First-principles data

rev-vdW-DF2 run on hydroxylated m-HfO2(-111) with 2.3 terminal and 2.3 bridging OH groups per nm², band of the bend of OH bonded to two Hf (the 2nd highest in wavenumber of 5 such; one mode per cell) at the reacting site after the step O-HfCl3* + H2O → O-HfCl2(OH)* + HCl (earlier: HfCl4 binds at O-H and loses Cl as HCl), A_cell = 1.3 nm² (remark: such values missed their lab check in r2SCAN+rVV10; the product may have lower forms) finished: harmonic frequency = 758 cm⁻¹
HSE06 hybrid DFT run on polar orthorhombic (Pca21) Hf0.5Zr0.5O2 with Gd on 6.25% of the cation sites, Ga on 6.25% of the cation sites and compensating vacancies on 3.12% of the O sites, stress-free, one quasi-random Hf14Zr14Gd2Ga2O62 cell (remark: not checked against measurements) finished: Hill bulk modulus, BH = 199 GPa, isotropic aggregate shear modulus, (GV + GR)/2 = 92 GPa
scalar-relativistic r2SCAN run on Ge–Mo pair (neutral atoms, isolated), spin treatment: unrestricted, state: lowest found (remark: spin-contaminated, so the true ground state's may differ) finished: net number of unpaired spins at a separation of 2 Å = 4, net number of unpaired spins at a separation of 2.2 Å = 4
PBEsol ΔSCF on r2SCAN+rVV10 geometries run on adsorbate-free Co (0001) facet, Si atom (in Cl2Si; bonded to 2 Cl, and to 2 Co of the surface) of reacted SiH2Cl2 (split into Cl2Si (on Co) and 2 × H (on Co)), at a coverage of 1.19/nm² (remark: not checked against measurements; other products may be lower) finished: ΔBE(Si 2p3/2) vs. Si bonded to 2 H and 2 Cl in SiH2Cl2(g) after adding Φ of the adsorbate-free surface = -3.16 eV